{"compound": "cubic BaSnO3 (110)/pyrochlore Gd2Ti2O7 (110) stack", "method": "r2SCAN+rVV10 with HSE06 band edges", "remark": "4f levels left out", "valence band step from Gd2Ti2O7 to BaSnO3 [eV]": -0.19, "conduction band step from Gd2Ti2O7 to BaSnO3 [eV]": -2.09}
{"compound": "F-43m BeTe(110) on P-4m2 InGaP2(100) [zincblende (110)], fit 2", "method": "r2SCAN+rVV10", "remark": "not checked against measurements", "valence band step from InGaP2 to BeTe [eV]": 0.16, "conduction band step from InGaP2 to BeTe [eV]": 0.81}
{"compound": "R-3c Al2O3(0001) on C2/c Y2SiO5(11-1)", "method": "r2SCAN+rVV10 with HSE06 band edges", "valence band step from Y2SiO5 to Al2O3 [eV]": -0.08, "conduction band step from Y2SiO5 to Al2O3 [eV]": 1.56}
{"compound": "Fm-3m ZrO2(111) on P42/mnm MgF2(100)", "method": "r2SCAN+rVV10 with HSE06 band edges", "valence band step from MgF2 to ZrO2 [eV]": 3.13, "conduction band step from MgF2 to ZrO2 [eV]": -1.50}
{"compound": "tetragonal FeF2 (001)/trirutile ZnSb2O6 (100) stack", "method": "r2SCAN+rVV10 with HSE06 band edges", "valence band step from ZnSb2O6 to FeF2 [eV]": 1.76, "conduction band step from ZnSb2O6 to FeF2 [eV]": 2.65}
{"compound": "cubic CuBr (100)/cubic GaP (100) stack, lattice match 2", "method": "r2SCAN+rVV10 with HSE06 band edges", "remark": "not checked against measurements", "valence band step from GaP to CuBr [eV]": 0.30, "conduction band step from GaP to CuBr [eV]": 0.28}
{"compound": "rhombohedral ZnGeO3 (0001)/cubic PbS (111) stack", "method": "r2SCAN+rVV10 with HSE06 band edges", "valence band step from PbS to ZnGeO3 [eV]": -3.20}
{"compound": "cubic InSb (110)/orthorhombic NdGaO3 (001) stack", "method": "r2SCAN+rVV10 with HSE06 band edges", "remark": "4f levels left out", "valence band step from NdGaO3 to InSb [eV]": 3.57, "conduction band step from NdGaO3 to InSb [eV]": -2.02}
{"compound": "rhombohedral AlF3 (0001)/hexagonal MnTe (10-12) stack", "method": "r2SCAN+rVV10 with HSE06 band edges", "valence band step from MnTe to AlF3 [eV]": -7.73, "conduction band step from MnTe to AlF3 [eV]": 1.96}
{"compound": "C2/m As2Te3(100) on P63/mmc MoSe2(0001)", "method": "r2SCAN+rVV10 with HSE06 band edges", "valence band step from MoSe2 to As2Te3 [eV]": 0.48, "conduction band step from MoSe2 to As2Te3 [eV]": -0.25}
{"compound": "cubic CuBr (100)/cubic AlP (100) stack, lattice match 2", "method": "r2SCAN+rVV10 with dielectric-dependent hybrid r2SCAN band edges", "remark": "this method missed its lab check", "valence band step from AlP to CuBr [eV]": 0.38, "conduction band step from AlP to CuBr [eV]": 0.51}
{"compound": "cubic InAs (110)/chalcopyrite CuInTe2 (110) stack", "method": "r2SCAN+rVV10 with dielectric-dependent hybrid r2SCAN band edges", "valence band step from CuInTe2 to InAs [eV]": -0.32}